α-cristobalite SiO2(101) with 4.9 single Si-OH groups per nm², reaction O-MoCl4* + Si2H6 → O-MoHCl3* + SiH2(SiH3)Cl (ligand swap with a co-reactant; following O-H* + MoCl5 → O-MoCl4* + HCl; the grafted Mo is bonded to one O of the surface), 1.63 nm² cell by r²SCAN+rVV10 => Mo-H bond length of the newly formed bond in the product 1.66 angstrom